crystal, space group, system, theory, remark, result, observed
TaPt4S7Se3, P3m1, +6.75% shear strain between [1-100] and [0001], TM, -, average DOS within approximately ±0.4 eV of the Fermi level 0.199 states/eV per atom, -
InAl4NSb4, I-4, P = 1 GPa, r²SCAN, -, CBM effective mass 0.10 m0, -
AuZn2Ga, P4/mmm, -, PBEsol, -, average DOS within approximately ±0.2 eV of the Fermi level 0.269 states/eV per atom; average Fermi velocity 10.02 10⁵ m/s, -
ZrS, P4/nmm, +2% uniaxial strain along [100], LAK, -, average DOS within approximately ±0.2 eV of the Fermi level 0.619 states/eV per atom; average Fermi velocity 4.757 10⁵ m/s, -
AuS, Fm-3m, -, rev-vdW-DF2, -, volume 17.9 A^3/atom, -
ordered Ga0.75Al0.25Se0.75S0.25, P3m1, P = 1.5 GPa, HSE06+D3(BJ), -, "calculated direct gap E_g,dir 2.220 eV; median optical excitation energy 6.027 eV", -
TaTiPtSe6, Cm, -, PBEsol+DMFT, -, calculated band-gap energy 0.00 eV, -
Rh5CuGa4, P4/mmm, -, PBEsol, -, density 10.65 g/cc; mean NN distance 2.555 Å; lattice parameter a 2.997 Å; cell length c 14.87 Å; average Rh-site bond length (first coordination sphere) 2.681 Å, -
LaCuAuGe2, I-4m2, -, PBEsol, -, average DOS within approximately ±0.2 eV of the Fermi level 0.267 states/eV per atom; Hill-averaged shear modulus G_H 42.05 GPa; Young's modulus (Voigt–Reuss–Hill average) 111.5 GPa; elastic constant C11 174.2 GPa; elastic constant C12 54.09 GPa; elastic constant C13 82.74 GPa, -
InSbS2, P4/mmm, -, MACE-MPA-0 (machine-learned potential), -, frequency of the lowest Γ-point optical mode (negative values denote imaginary frequencies) -138.7 1/cm, -
beta-SnS, Cmcm, +2% biaxial strain in the (010) plane, HSE06, -, "calculated direct gap E_g,dir 1.259 eV; orientationally averaged effective hole mass (harmonic average) 0.153 m0", "unstrained SnS (orthorhombic, Pnma): smallest direct gap 1.3 eV (bulk), hole mass 0.95 m_e (density-of-states)"
Zr2VRh3, Immm, -, PET-OMat-S (machine-learned potential), without LO-TO splitting, highest Γ-point phonon frequency 242 1/cm, -
Co8Ag, I4/mmm, -, mBEEF, -, average DOS within approximately ±0.2 eV of the Fermi level 0.759 states/eV per atom; electron spin polarization in an energy window around E_F -65.81 %; maximum local spin moment 1.828 μ_B, -
Ta3Zn, Pm-3n, fixed Ta3Au cell, HSE06, -, calculated band-gap energy 0.00 eV, -
U4ReOsAl6, P-3m1, +1.5% [0001] uniaxial strain, MS-B86bl, -, net spin moment 0.74 μ_B/atom, -
Ti5Ir, Cmmm, -, PET-OMAD-S (machine-learned potential), -, incompressibility 135 GPa, -